Within ωB97M-V/SMD//B3LYP-D4, germanium–germanium bond cleavage of Ge(GeH3)2(OH)–GeH3 by HF with H3O⁺ in water, modelling germanium (reactants plus 3 explicit H2O, preformed etchant complex conc. 1 M, associative mechanism) (remark: this method missed its lab check; the change with temperature is unreliable; ωB97M-V's barriers for Ge and SiGe are far above those from measured etch rates) is found to have a Gibbs energy barrier at 80 °C (largest rise from the reactants or any minimum reached first) of 155.7 kJ/mol and a log10 of the Eyring rate per bond in s⁻¹ (80 °C, 1 mol/L of preassociated etchant) of -10.2.

Within r2SCAN, the boron recoil atom in BN (h-BN structure, bonded to 3 N, 192-atom cell, 0 K, r2SCAN+rVV10 lattice parameters, PKA direction [1 -0.49 -0.51 -0.02] in four-index notation, 31° off-bond, 0.1 Å impact parameter on the B atom 2.5 Å ahead, individual trajectory, recoil energy 67.5 eV) (remark: not checked against measurements) is found to have a potential energy over the perfect crystal's (at the trajectory's highest frame) of 49.46 eV.

the surface reaction RuF5* → RuF4* + F* over Al-terminated RuAl(100) with a preadsorbed F density of 11.2 per nm² (lateral cell area: 1.07 nm²) was studied in rev-vdW-DF2 (remark: this method puts whole depositions too far uphill; the surface itself rearranges; the layer rearranges into a higher form than its reference, and a lower one may exist), where its reaction energy (each species adsorbed separately) equals -1.28 eV.

The Ta_Hf–C_O center in HfZrO4 in Pc, no. 7 (ferroelectric orthorhombic phase with alternating (001) planes of Hf and Zr, q = 0, S = 1/2, at the O site neighboring 2 Hf and 1 Zr at 2.11 Å on average, near-C1 symmetry) was studied in PBEsol on HSE06 geometries (remark: this charge is never the stable one), where its net spin on all the C atoms equals 0.61 electrons, its net spin on all the Hf atoms equals 0.01 electrons, its net spin on all the O atoms equals 0.28 electrons, its net spin on all the Ta atoms equals 0.07 electrons and its net spin on all the Zr atoms equals 0.02 electrons.

Ge migration by the vacancy mechanism in HfC in Fm-3m (on Hf's site, paired with a vacancy of Hf) was studied in PBEsol on r²SCAN geometries (remark: not checked against measurements), where its solute-vacancy binding energy (positive if they attract) equals 2.71 eV.

Within rev-vdW-DF2, ligand release Al(CH3CH(CH2)CH3)Br* → AlBr* + CH3CH(CH2)CH3* on the Al-terminated D023 ZrAl3(110) slab (remark: this method missed its lab check) is found to have an activation barrier from the adsorbed reactant of 0.47 eV.

Within r2SCAN, the S_O–Mg_Hf center in baddeleyite-type HfO2 (lowest-energy configuration for each charge state) (remark: not checked against measurements) is found to have a relaxation volume (charge -2, Fermi level at the valence band top) of 8.0 Å³, a relaxation volume (charge -2, Fermi level at the conduction band bottom) of 6.3 Å³, a slope of the formation energy with tensile biaxial strain in the (001) plane (charge -2, Fermi level at the valence band top) of -257 meV/% and a slope of the formation energy with tensile strain under uniaxial stress along [100] (charge -2, Fermi level at the valence band top) of -104 meV/%.

2H-MoTe2:V (P63/mmc, 12.5% Mo-site substitution, [V] = 1.6×10²¹ cm⁻³) (bulk layered host at its undoped r2SCAN+rVV10 lattice constants, regularly spaced neutral dopants, without spin-orbit effects) was studied in HSE06 on r²SCAN+rVV10 geometries (remark: not checked against measurements; the valence band edge is ill-defined), where its calculated mean energy of the minority-spin impurity band in the gap (above the valence band edge) equals 0.37 eV, its calculated bottom of the minority-spin impurity band in the gap (above the valence band edge) equals 0.31 eV, its calculated top of the minority-spin impurity band in the gap (above the valence band edge) equals 0.58 eV, its filling of the minority-spin impurity band in the gap equals 0.0 %, its share on V of the minority-spin impurity band in the gap equals 9 % and its share on V's neighbors of the minority-spin impurity band in the gap equals 19 %.

Within optB88-vdW on rev-vdW-DF2 geometries, an ordered monolayer of the alkene C13H27N (Si-H* + R-CH=CH2 → Si-CH2CH2R*, R = 11-aminoundecyl) on Si(111), with one H on each top Si atom (5.21 molecules per nm², 2 per cell) (remark: this kind of calculation missed its lab check; such changes were mostly too negative) is found to have a change in work function on coating (the step in the vacuum level, with no band bending) of -1.69 eV.

Within r2SCAN, an O atom (bonded to 1 In, 1 Ga and 1 Zn; to 1 In, 1 Ga and 2 Zn without the defect; 3.60 Å from the defect) at an O vacancy (charge +2; the missing O was bonded to 1 Ga and 3 Zn; nearest metals Zn at 1.7 Å, Zn at 2.4 Å, Ga at 2.4 Å, Zn at 3.0 Å and Ga at 3.3 Å) in non-crystalline In–Ga–Zn oxide with [In]:[Ga]:[Zn] = 1:1:2 (remark: not checked against measurements; a learned potential made the glass; includes a lasting rearrangement of the glass; without the cell's charged background, about 0.2 eV higher per unit of positive charge; with the core hole its sign may differ) is found to have an initial-state O 1s binding-energy shift (relative to its element's mean in the defect-free film) of -0.06 eV and an initial-state O 1s binding-energy shift (relative to the same atom without the defect) of -0.53 eV.

Rh-site Ge impurity at the edge dislocation (b = 1/2⟨110⟩) in Rh in Fm-3m, no. 225 (b = 1/2⟨110⟩, line direction ⟨112⟩, slip plane (111), defect spacing of 9.3 Å along the line) was studied in PBEsol, where its distance from Ge to its nearest atom (in the bulk) equals 2.67 Å and its Löwdin charge of Ge (in the bulk) equals -0.37 e.

Au_Ga in alpha-GaN (charge -1, spin 1/2, about C3v symmetry, nucleus: Ga with 4 N at 1.92 to 1.96 Å, 3.21 Å from the atom with the most spin, mean of 3 alike) was studied in HSE06, where its quadrupole coupling eQVzz/h of ⁶⁹Ga equals 8.70 MHz, its field-gradient asymmetry η equals 0.84, its net spin on the atom (in its Voronoi cell) equals 0.000 electrons, its net s spin on the atom (in its PAW sphere) equals -0.002 electrons, its net p spin on the atom (in its PAW sphere) equals -0.004 electrons and its net d spin on the atom (in its PAW sphere) equals 0.004 electrons.